First-principles data

zinc blende GaN doped with 4.17% Sc on the cation sites, stress-free, one quasi-random Ga46Sc2N48 cell / r2SCAN+rVV10 (remark: the same calculation in HSE06 missed its lab check) / calculated electronic band gap (counting any defect levels) 2.31 eV
gadolinium-doped HfO2, monoclinic P21/c polymorph, 6.25% cation-site substitution, 1.56% of O sites vacant as compensation, clamped to the polar phase's (111) plane at -1% biaxial strain, in its own lowest orientation, one quasi-random Hf30Gd2O63 cell / HSE06 on r2SCAN+rVV10 geometries (remark: not checked against measurements; the monoclinic phase is strongly distorted; 4f levels left out) / calculated electronic band gap (counting any defect levels) 5.59 eV
w-Ga0.75Sc0.25N:In with In at 8.33% of cation sites, stress-free, one quasi-random Ga32Sc12In4N48 cell / r²SCAN (remark: the same calculation in HSE06 missed its lab check) / calculated electronic band gap (counting any defect levels) 2.53 eV
0°-aligned ZrSe2-on-GaSe heterobilayer with AbbA-BcA stacking order, sites lettered from the bottom, anions in capitals, strained to a common lattice / LDA (remark: not checked against measurements) / calculated electronic band gap 0.23 eV
(Zn, Hf)-codoped w-AlN with Zn on 8.33% and Hf on 8.33% of cation sites, stress-free, one quasi-random Al40Zn4Hf4N48 cell / r2SCAN+rVV10 (remark: the same calculation in HSE06 missed its lab check) / calculated electronic band gap (counting any defect levels) 2.91 eV
polar Pca2₁ phase of HfO2 with 3.12 cat.% Sr and compensating vacancies on 1.56% of O sites, (001) film at -1% biaxial strain, one quasi-random Hf31SrO63 cell / HSE06 on r2SCAN+rVV10 geometries (remark: not checked against measurements) / calculated electronic band gap (counting any defect levels) 5.34 eV
(In + Sb)-doped rutile TiO2 (8-f.u. cell, Ti sites substituted with 2 In and 2 Sb), lowest arrangement found, stress-free, space group C2/m / HSE06 on r2SCAN+rVV10 geometries (remark: not checked against measurements) / calculated electronic band gap 3.47 eV
polar orthorhombic Hf0.5Zr0.5O2 (space group 29) with a cation-site Ti fraction of 6.25%, (111) film at -1% biaxial strain, one quasi-random Hf15Zr15Ti2O64 cell, uniform polarization reversal with the polar and spacer layers swapping roles / HSE06 on r2SCAN+rVV10 geometries (remark: another path to the same state is lower) / calculated electronic band gap (at the transition state) 5.11 eV
wurtzite GaN carrying Zn on the cation sublattice at 8.33% site occupancy and O on the anion sublattice at 8.33% site occupancy, stress-free, one quasi-random Ga44Zn4N44O4 cell / r2SCAN+rVV10 (remark: the same calculation in HSE06 missed its lab check) / calculated electronic band gap (counting any defect levels) 2.11 eV
zinc blende Al0.83Sc0.17N with Lu on 12.5% of the cation sites, stress-free, one quasi-random Al34Sc8Lu6N48 cell / HSE06 on r2SCAN+rVV10 geometries (remark: this method missed its lab check) / calculated electronic band gap (counting any defect levels) 4.06 eV
aluminum-doped Hf0.5Zr0.5O2, monoclinic P21/c polymorph, 12.5% cation-site substitution, 3.12% of O sites vacant as compensation, clamped to the polar phase's (111) plane at -2% biaxial strain, in its own lowest orientation, one quasi-random Hf14Zr14Al4O62 cell / GGA-PBEsol (remark: not checked against measurements; the monoclinic phase is strongly distorted) / calculated electronic band gap (counting any defect levels) 3.68 eV
polar Pca2₁ phase of Hf0.5Zr0.5O2 with 3.12 cat.% Mg and compensating vacancies on 1.56% of O sites, (111) film at +3% biaxial strain, one quasi-random Zr16Hf15MgO63 cell / LDA (remark: not checked against measurements) / calculated electronic band gap (counting any defect levels) 3.69 eV
(Zn, Ti)-codoped w-AlN with Zn on 16.7% and Ti on 16.7% of cation sites, (0001) film at +1% biaxial strain, one quasi-random Al32Zn8Ti8N48 cell / r²SCAN (remark: the same calculation in HSE06 missed its lab check) / calculated electronic band gap (counting any defect levels) 1.63 eV
polar orthorhombic (Pca21) Hf0.5Zr0.5O2 with Sc on 3.12% of the cation sites and Ta on 3.12% of the cation sites, stress-free, one quasi-random Hf15Zr15ScTaO64 cell, uniform polarization reversal through the tetragonal structure / HSE06 on r2SCAN+rVV10 geometries / calculated electronic band gap (at the transition state) 5.59 eV
vacancy-compensated Zn-doped zinc-blende Al0.75Sc0.25N (6.25% of cation sites substituted, 2.08% of N sites vacant), stress-free, one quasi-random Al33Sc12Zn3N47 cell / r²SCAN (remark: the same calculation in HSE06 missed its lab check) / calculated electronic band gap (counting any defect levels) 0.95 eV
polar orthorhombic (Pca21) HfO2 with Mg on 6.25% of the cation sites and compensating vacancies on 3.12% of the O sites, stress-free, one quasi-random Hf30Mg2O62 cell, uniform polarization reversal with oxygen crossing the cation planes, through Pbcm / HSE06 on r2SCAN+rVV10 geometries / calculated electronic band gap (at the transition state) 5.01 eV
w-GaN:Sc with Sc at 25% of cation sites, (0001) film at -1% biaxial strain, one quasi-random Ga36Sc12N48 cell / HSE06 on r2SCAN+rVV10 geometries (remark: this method missed its lab check) / calculated electronic band gap (counting any defect levels) 3.81 eV
t-phase Hf0.5Zr0.5O2 (P42/nmc) with 12.5% La (cation-site basis) and 3.12% compensating O vacancies (O-site basis), stress-free, one quasi-random Hf14Zr14La4O62 cell / HSE (remark: not checked against measurements; the tetragonal cell is distorted, and is tetragonal only on average) / calculated electronic band gap (counting any defect levels) 5.60 eV
BaTiO3 (perovskite, 8 f.u. cell, 5 Sn in place of Ti), one quasi-random cell, stress-free, space group Amm2 / DD-PBE0 on r2SCAN+rVV10 geometries (remark: not checked against measurements) / calculated electronic band gap 4.15 eV
polar orthorhombic (Pca21) HfO2 with Si on 6.25% of the cation sites, (111) film at +2% biaxial strain, one quasi-random Hf30Si2O64 cell, uniform polarization reversal through the tetragonal structure / HSE06 on r2SCAN+rVV10 geometries (remark: the polar phase is strongly distorted; the tetragonal structure is distorted) / calculated electronic band gap (at the transition state) 6.11 eV
strontium-doped Hf0.5Zr0.5O2, monoclinic P21/c polymorph, 3.12% cation-site substitution, 1.56% of O sites vacant as compensation, clamped to the polar phase's (001) plane at +2% biaxial strain, in its own lowest orientation, one quasi-random Zr16Hf15SrO63 cell / GGA-PBEsol (remark: not checked against measurements) / calculated electronic band gap (counting any defect levels) 3.75 eV
lutetium and niobium co-doped ZrO2, antipolar orthorhombic phase (Pbca), at 12.5% and 12.5% of cation sites, respectively, stress-free, one quasi-random Zr24Lu4Nb4O64 cell / HSE06 on r2SCAN+rVV10 geometries (remark: not checked against measurements) / calculated electronic band gap (counting any defect levels) 4.49 eV
Hf0.5Zr0.5O2 in the polar orthorhombic Pca2_1 structure with Al replacing 12.5% and Ce replacing 6.25% of the cations, charge-balanced by vacancies on 3.12% of the O sites, stress-free, one quasi-random Hf13Zr13Al4Ce2O62 cell / HSE (remark: not checked against measurements; the polar phase is strongly distorted) / calculated electronic band gap (counting any defect levels) 3.64 eV
(Zn, Ti)-codoped w-AlN with Zn on 8.33% and Ti on 8.33% of cation sites, (0001) film at -3% biaxial strain, one quasi-random Al40Zn4Ti4N48 cell / HSE06 on r2SCAN+rVV10 geometries (remark: this method missed its lab check) / calculated electronic band gap (counting any defect levels) 2.96 eV
polar orthorhombic (Pca21) HfO2 with La on 12.5% of the cation sites and Ta on 12.5% of the cation sites, stress-free, one quasi-random Hf24La4Ta4O64 cell / HSE06 on r2SCAN+rVV10 geometries (remark: not checked against measurements; the polar phase is strongly distorted) / calculated electronic band gap (counting any defect levels) 5.30 eV
perovskite SrTiO3 with 3 Ba for Sr in 4 formula units, lowest arrangement found, (110) film at +2% biaxial strain, space group Pm / r2SCAN+rVV10 (remark: not checked against measurements; for one orientation of the dopants) / calculated electronic band gap 2.77 eV
(Zn, Nb)-codoped w-GaN with Zn on 8.33% and Nb on 4.17% of cation sites, stress-free, one quasi-random Ga42Zn4Nb2N48 cell / HSE06 on r2SCAN+rVV10 geometries (remark: this method missed its lab check) / calculated electronic band gap (counting any defect levels) 3.01 eV
yttrium-doped HfO2, monoclinic P21/c polymorph, 6.25% cation-site substitution, 1.56% of O sites vacant as compensation, clamped to the polar phase's (111) plane at +3% biaxial strain, in its own lowest orientation, one quasi-random Hf30Y2O63 cell / GGA-PBEsol (remark: not checked against measurements) / calculated electronic band gap (counting any defect levels) 3.67 eV
monoclinic (P21/c) ZrO2 with Lu on 18.8% of the cation sites and compensating vacancies on 4.69% of the O sites, stress-free, one quasi-random Zr26Lu6O61 cell / HSE (remark: not checked against measurements; the monoclinic phase is strongly distorted) / calculated electronic band gap (counting any defect levels) 5.30 eV
wurtzite GaN with Mg on 6.25% of the cation sites and W on 2.08% of the cation sites, stress-free, one quasi-random Ga44Mg3WN48 cell / r²SCAN (remark: the same calculation in HSE06 missed its lab check) / calculated electronic band gap (counting any defect levels) 1.82 eV
w-GaN:Sc with Sc at 33.3% of cation sites, stress-free, one quasi-random Ga32Sc16N48 cell, lowest unconstrained path found for polarization reversal in 48 formula units / HSE06 on r2SCAN+rVV10 geometries / calculated electronic band gap (at the transition state) 3.41 eV
0°-aligned PtS2-on-GaS heterobilayer with AbbA-BcA stacking order, sites lettered from the bottom, anions in capitals, strained to a common lattice / rev-vdW-DF2 with spin-orbit coupling (remark: not checked against measurements) / calculated electronic band gap 1.40 eV